## pyrochlore lanthanum stannate, ε_biax = -1.5% in the (001) plane
PBEsol results
mh* (harmonic average over directions): 1.019 m_e
strain energy per atom: 5.919 meV atom⁻¹
⟨σ∥⟩ (tension positive): -4.375 GPa

## ordered Ta₀.₅Nb₀.₅B [Amm2], +1% uniaxial deformation along [100]
r²SCAN+rVV10 results
electronic DOS in a window of about ±0.2 eV centered on the Fermi energy: 0.208 states/eV per atom

## TaVO₅ [Pmc2₁]
LDA results
remark: doubtful: it includes the strain energy of another functional's geometry
formation energy from the elements: -3.0 eV atom⁻¹

## ordered Ba₀.₅Sr₀.₅HfO₃ [P4/mmm], in the unit cell of BaSrTi₂O₆
PET-OMAD-S (machine-learned potential) results
K0: 304 GPa